First-principles data

When SrVO3/3C-SiC(100) is calculated with r2SCAN with HSE06 band edges (remark: this method failed its lab check), the φ_Bn is -0.10 eV and the φ_Bp is 2.32 eV.
We ran r2SCAN+rVV10 on C2/m NbSb2(20-1) on C2/c Ta2O5(100) and found that its shortest distance across the interface is 2.18 Å and its dipole-induced potential shift at the interface is -0.29 eV.
We ran r2SCAN+rVV10 on orthorhombic disilicon dinitride oxide (110) on top of titanium dioxide (110) [P4_2/mnm] and found that its interface separation energy is 1.47 J m-2, its shortest distance across the interface is 1.65 Å and its dipole-induced potential shift at the interface is 1.11 eV.
We ran r2SCAN+rVV10 on tetragonal molybdenum monoboride (001) on top of trigonal zirconium disulfide (0001) (remark: this method failed a lab check: work of separation) and found that its interface separation energy is 1.01 J m-2.
We ran r²SCAN on amorphous Al0.5Hf0.5O1.27N0.32 on InSb (remark: a learned potential made the glass; this method failed its lab check) and found that its insulator mass density ρ is 6.585 g/cm3 and its ε_∞ of the gate dielectric is 3.885.
We ran r2SCAN+rVV10 on iron(110) bonded to rutile-type tin dioxide (110) and found that its interface distance d_int is 1.47 Å.
When NiSi2 on Si(111), with segregated Mo is calculated with r²SCAN, the interfacial energy σ is 0.42 J m-2.
We ran r2SCAN+rVV10 with HSE06 band edges on orthorhombic bismuth oxysulfide (021)/tetragonal potassium tetrachloropalladate(II) (100) and found that its VBM of Bi2O2S relative to K2PdCl4 is 1.15 eV.
We ran r2SCAN+rVV10 on ε-GaSe(0001) on top of rhombohedral molybdenum disulfide (0001) and found that its interface separation energy is 0.27 J m-2, its shortest distance across the interface is 3.54 Å and its dipole-induced potential shift at the interface is -0.08 eV.
We ran HSE on PtSi(001)/Si(001) interface with N substituted for Si (0.84×10¹⁴ atoms/cm²) (remark: another sort of site lies lower; the reference site may not be converged; this method puts another site lower; an idealized interface; the same calculation in r2SCAN failed its lab check) and found that its segregation energy from bulk PtSi is -2.70 eV.
In the lab, Os on Ge shows a Schottky barrier for electrons of 0.4 eV (300 K, n-type). When osmium/germanium(111) is calculated with r2SCAN with HSE06 band edges, the φ_Bn is 0.33 eV and the φ_Bp is 0.32 eV.
When crystalline TaTc on amorphous HfO2 with 4.5 O/nm² between them is calculated with r²SCAN (remark: a learned potential made the glass; this method failed its lab check), the effective work function of the metal on the dielectric is 4.120 eV.
When lutetium monosilicide/SiGe(110) is calculated with r2SCAN with HSE06 band edges, the φ_Bn is 0.69 eV and the φ_Bp is 0.34 eV.
We ran a dielectric-dependent hybrid with spin–orbit coupling on K0.5Ag0.5TaO3/La0.5Bi0.5GaO3 on K0.5Ag0.5TaO3(001) (remark: this method failed a lab check: barrier for electrons) and found that its CBM of La0.5Bi0.5GaO3 relative to K0.5Ag0.5TaO3 is 1.027 eV.
When PtTeSe/gallium selenide bilayer is calculated with r2SCAN+rVV10 with HSE06 band edges, the CBM of PtTeSe relative to GaSe is -1.111 eV.
When 1L-Sb2Te3 supported on zirconium silicon sulfide is calculated with r2SCAN+rVV10, the W_ad (unrelaxed) is 0.334 J m-2, the vertical distance between the monolayer and the surface is 3.072 Å, the work function Φ of the contact is 4.827 eV and the vacuum level shift on adding the 2D layer is -0.201 eV.
When hexagonal niobium nitride (10-10) on top of orthorhombic perovskite gadolinium orthogallate (100) is calculated with r2SCAN+rVV10 (remark: this method failed a lab check: work of separation), the interface separation energy is 1.79 J m-2.
We ran r2SCAN+rVV10 on P6/mmm TaB2(10-12) on P63/mmc VP(10-10) and found that its interface separation energy is 2.73 J m-2, its shortest distance across the interface is 2.51 Å and its contact potential across the interface is -0.76 eV.
When HgI2 on SnS is calculated with HSE06 with r2SCAN's spin-orbit shift, the calculated bandgap of SnS is 2.126 eV and the calculated bandgap of HgI2 is 2.560 eV.
We ran r2SCAN+rVV10 on tetragonal TiAlN2(001) [rock salt (100)] on top of hexagonal scandium diboride (10-11) and found that its interface separation energy is 2.83 J m-2, its shortest distance across the interface is 2.22 Å and its contact potential across the interface is -2.19 eV.
When LaRh3/zinc oxide (10-10) is calculated with r2SCAN with HSE06 band edges (remark: this method failed its lab check), the φ_Bn is -0.39 eV and the φ_Bp is 2.89 eV.
We ran r2SCAN with HSE06 band edges on a film of crystalline Ti3TaC4 on amorphous zirconia, with 4.5 interfacial O atoms per nm² (remark: a learned potential made the glass; doubtful) and found that its φ_Bp is 4.215 eV.
When ZrNi3/boron arsenide (001) is calculated with r2SCAN with HSE06 band edges (remark: this method failed its lab check), the φ_Bn is 1.20 eV and the φ_Bp is 0.56 eV.
We ran r2SCAN+rVV10 on tin disulfide/tin selenide bilayer (remark: unreliable, as it has next to no gap) and found that its E_b is 18.40 meV/Å², its vertical distance between the layers is 3.266 Å and its interface dipole (ID) is 0.63 eV.